formula  symmetry  system  functional  remark  result
H_O in low-density a-InGaZnO4 (5.53 g/cm³)  -  average over sites  DD-PBE0  a learned potential made the glass; not checked against measurements  vacancy-filling energy per H relative to H2 gas, with charge 0 empty and +1 filled and the Fermi energy at the conduction-band minimum (negative if favorable) 0.21 eV; vacancy-filling energy per H relative to H2 gas, with charge +2 empty and +1 filled and the Fermi energy at the conduction-band minimum (negative if favorable) -1.11 eV
quartz (SiO2)  P3_221, no. 154  iron on the silicon site  DD-RSH-CAM  -  nearest-neighbor Fe-O distance (charge state -1) 1.82 Å; off-center distance of the Fe dopant, charge state -1 0.15 Å; nearest-neighbor Fe-O distance (charge state -2) 1.94 Å; off-center distance of the Fe dopant, charge state -2 0.21 Å
gas-phase reaction Ru(acac)2(CO)2 + NH3 → Ru(NH2)(acac)(CO)2 + Hacac  -  acac: acetylacetonato  ωB97M(2)//PBE0-D3(BJ)  not checked against measurements  reaction enthalpy ΔHr at T = 298 K 146.9 kJ mol⁻¹
gaseous BCl2(AsH3)  -  name: (arsine)dichloroboron  binary-encounter-Bethe (BEB) theory on Hartree-Fock orbitals with an ωB97M-V threshold  not checked against measurements  maximum total electron-impact ionization cross section 13.5 Å²; electron energy at the ionization cross section maximum 64 eV
reaction Ru(CF3C(O)CC(CF3)O)(hfac)(CO)2* → Ru(hfac)(CO)2* + CF3C(O)CC(CF3)O* on Ru(0001)  -  hfac: hexafluoroacetylacetonate  harmonic transition-state theory on optB88-vdW//rev-vdW-DF2  the same calculation in rev-vdW-DF2 missed its lab check on barriers; close to its periodic image, so may depend on the cell's size  200 °C forward rate constant, log10(k/s⁻¹) 3.5; 300 °C forward rate constant, log10(k/s⁻¹) 5.1; 400 °C forward rate constant, log10(k/s⁻¹) 6.2; log10(k_rev/s⁻¹) at 300 °C, per site at unit coverages -0.3
gas-phase ion-pair dissociation e⁻ + MoO2Cl(OH) → MoO2(OH)⁺ + Cl⁻ + e⁻  -  -  ωB97M-V//ωB97X-D3(BJ)  not checked against measurements  thermochemical reaction threshold ΔE(0 K) 9.64 eV
the reaction WOF4* + BH2* → WOF3* + BH2F* on W(110)  -  -  optB88-vdW//rev-vdW-DF2  this method puts whole depositions too far uphill  reaction energy E_rxn, non-interacting separate adsorbates -0.54 eV
*SiH3SiHSiH3 → *SiH3SiH + *SiH3 on the Si-terminated (10-12) facet of TaSi2  -  -  rev-vdW-DF2  the saddle has no imaginary mode on a rigid slab; the saddle is mainly another motion than the bond's breaking; further bonds break past the saddle  TS bond distance of the cleaving Si–Si bond 2.44 Å; net Bader charge of the adsorbate at the transition state -0.57 e; ΔE_ZPE‡ for the forward reaction -0.06 eV
gas-phase reaction BiH2(SH) → BiH2 + SH  -  -  a collision-limit estimate on ωB97M-V//PBE0-D3(BJ)  not checked against measurements  common logarithm of an upper bound on the high-pressure-limit rate constant in s⁻¹ at 200 °C -7.7; common logarithm of an upper bound on the high-pressure-limit rate constant in s⁻¹ at 300 °C -3.4; common logarithm of an upper bound on the high-pressure-limit rate constant in s⁻¹ at 400 °C -0.4
aqueous-phase hydrolysis of the In-N linkage by H3O⁺ in the In(OH)2(H2O)-NH2 cluster representing InN  -  reactants plus 3 explicit H2O, etchant conc. 1 M, hydrolysis route  PBE0-D3(BJ)/SMD//B3LYP-D4  this method missed its lab check; the change with temperature is unreliable; the metal has fewer neighbors than in many solids, so may react far more easily than its film; the metal may hold too few waters; ωB97M-V's barriers on metals are below measured ones  log10 of the pseudo-first-order Eyring rate constant per bond in s⁻¹ at 80 °C and 1 mol/L etchant 4.8; log10 of the pseudo-first-order Eyring rate constant per bond in s⁻¹ at 160 °C and 1 mol/L etchant 6.4
single NbOCl2 sheet adopting the NbOI2 crystal structure  -  at -2% strain along the halogen-bridged axis with the other axis held, relaxed from a polar start  LDA  not checked against measurements  2D stress along the metal-oxygen chain axis (positive if tensile) -0.07 N/m; 2D stress along the halogen-bridged axis (positive if tensile) -1.37 N/m
CuAl2(110) surface  I4/mcm, no. 140  outer planes as cut: Al/Cu2/Al/Al2 at depths of 0.0/0.8/1.6/2.9 Å, axes: 6.0 × 6.0 × 4.9 Å  rev-vdW-DF2  not checked against measurements  work function φ 4.48 eV
a-HfO2 functionalized with OH at 6.7 groups/nm²  -  surface Hf atom (bonded to 6 O, and to N of the adsorbate; 3.0 Å below the adsorbate-free surface's top heavy atom) beside reacted Hf(NMe2)4 (turned into C8H25HfN4 (with H from the slab, on Hf and O)), surface coverage 0.84 nm⁻²  HSE06 ΔSCF on r2SCAN+rVV10 geometries  its lab check passed, but had no case like this; one small patch, and a learned potential made the glass; other products may be lower; less sure for a transition metal in a compound  Hf 4f7/2 binding energy shift relative to the substrate peak 0.53 eV
rutile TiO2 with 1 Al for Ti and 1 Ta for Ti in 8 formula units  -  lowest arrangement found, (110) film clamped to the lattice of IrO2, space group Cm, the ideal rutile cell's axes a ≤ b, single domain at 0 K and fixed strain  PBEsol  the same calculation in r2SCAN+rVV10 missed its lab check; for one orientation of the dopants; the cell is polar, so this may be a frozen ferroelectric's response; undoped rutile TiO2 comes out much too soft  average static permittivity ⟨εs⟩ 190; through-thickness static relative permittivity 87.6; zero-frequency relative permittivity along a 194; zero-frequency dielectric constant for E ∥ b 194; static permittivity parallel to the c axis 184
elementary step MoOCl4* → MoCl4* + O* on B-covered Mo(110) with 23.2 preadsorbed B atoms per nm²  -  supercell area of 1.12 nm²  optB88-vdW//rev-vdW-DF2  the same calculation in rev-vdW-DF2 missed its lab check on clean surfaces' barriers; an adsorbed state may be short-lived; an earlier saddle may be higher  activation barrier relative to the adsorbed reactant 0.98 eV
Si(100)-(2×1), with one H on each dimer atom  -  MoOF4 adsorbed, 1.18 nm² cell, gas at 10 Pa  transition-state theory on HSE06-D3(BJ)//r2SCAN+rVV10  not checked against measurements; an electron probably moves on adsorption  log10 of the equilibrium fractional coverage of the molecular (non-dissociated) precursor state at 250 °C, ignoring its reactions -7.8